Task: estimate the DFT-r2SCAN result for Ba4AgIn2 (space group I4/mmm, tetragonal).
Answer: principal component of the electric field gradient at the indium site -8.91 ×10²¹ V/m², asymmetry parameter of the electric field gradient at In 0.88, modulus of the indium nuclear quadrupole coupling e²Qq/h 166 MHz and position of the highest-frequency peak in the indium NQR spectrum 25.9 MHz

Task: estimate the DFT-r2SCAN result for Ruddlesden–Popper NaNdTiO4 (space group P4/nmm, tetragonal).
Answer: principal component of the electric field gradient at the sodium site -0.41 ×10²¹ V/m², asymmetry parameter of the electric field gradient at Na 0.00, modulus of the sodium nuclear quadrupole coupling e²Qq/h 1.03 MHz, position of the highest-frequency peak in the sodium NQR spectrum 0.516 MHz, principal component of the electric field gradient at the titanium site 2.41 ×10²¹ V/m² and asymmetry parameter of the electric field gradient at Ti 0.00